{"compound": "BeSe", "space_group": "P42/mnm", "method": "PET-MAD-S 1.6 (machine-learned potential)", "atomic volume [Å^3/atom]": 18.0}
{"compound": "orthorhombic aluminum tetraoxycarbide", "space_group": "Cmc2₁", "system": "+1% biaxial strain parallel to (001), zero out-of-plane strain", "method": "PBEsol", "static dielectric constant": 6.4}
{"compound": "TbRu2B2", "space_group": "I4/mmm", "system": "-1% uniaxial strain along [110]", "method": "HSEsol", "calculated band gap [eV]": 0.00}
{"compound": "orthorhombic Hf₂MnN", "space_group": "Cmcm", "method": "PBEsol", "remark": "without LO-TO splitting", "highest phonon wavenumber at q = 0 (without LO–TO splitting) [1/cm]": 535}